Calculated properties

La6IrCoPt2 (R3), neutral Pt_i, vs. pure elements, 30 atoms/cell / r2SCAN+rVV10 / ΔEf -2.0 eV
PdCuSn2 (P-3m1), neutral Cu_Pd, vs. pure elements, 36 atoms/cell / PBEsol / ΔEf 1.0 eV
Ge5Si9C2 (Pm), neutral V_C (next to 4 Si), vs. pure elements, 32 atoms/cell / PBEsol (remark: doubtful) / ΔEf 0.6 eV
GaAlPSb (Pm), neutral Sb_P (site 3 of 3), vs. pure elements, 24 atoms/cell / r²SCAN / ΔEf 1.0 eV
In4AlSb5 (I-4), neutral In_i, vs. pure elements, 40 atoms/cell / MACE-MPA-0 (machine-learned potential) / ΔEf 1.2 eV
Ta2NbV2N5 (P3m1), neutral Vac_N (site 4 of 5), vs. pure elements, 40 atoms/cell / BEEF-vdW (remark: doubtful: it includes the strain energy of another functional's geometry) / ΔEf 4.0 eV
CdHg2ZnTe4 (P-4m2), neutral Te_i, vs. pure elements, 32 atoms/cell / LDA / ΔEf 1.7 eV
CaCu2Zn3 (P6/mmm), neutral V_Ca, vs. pure elements, 36 atoms/cell / PBEsol / ΔEf 2.9 eV
ZrPtSe2Te2 (P-3m1), neutral V_Se, vs. pure elements, 24 atoms/cell / mBEEF (remark: doubtful: it includes the strain energy of another functional's geometry) / ΔEf 3.1 eV
Hf2TiSnS8 (P3m1), neutral Sn_Hf (site 2 of 2), vs. pure elements, 36 atoms/cell / PBEsol (remark: doubtful: it includes the strain energy of another functional's geometry) / ΔEf 4.6 eV
LaY2Lu3O9 (Cm), neutral O vacancy (next to 2 La and 2 Lu), 30-atom cell, from the pure elements / r²SCAN / ΔEf 6.9 eV
Ta4CN (C2/m), neutral N_i, vs. pure elements, 36 atoms/cell / HSE06 (remark: doubtful: it includes the strain energy of another functional's geometry) / ΔEf -0.9 eV
MgZn6Se7 (R3m), neutral V_Se (site 2 of 7), vs. pure elements, 42 atoms/cell / HSE06 (remark: doubtful: it includes the strain energy of another functional's geometry) / ΔEf 3.7 eV
La2Co2GeSi (P4mm), neutral Ge_i, vs. pure elements, 24 atoms/cell / r²SCAN (remark: doubtful) / ΔEf 1.3 eV
La2Ni3GaGe4 (P-4m2), neutral Ge_i, vs. pure elements, 30 atoms/cell / HSE06 (remark: doubtful: it includes the strain energy of another functional's geometry) / ΔEf 2.6 eV
HfTi3Pd2 (P4mm), neutral Hf-on-Ti antisite (site 1 of 3), 24-atom cell, from the pure elements / r2SCAN+rVV10 / ΔEf 0.1 eV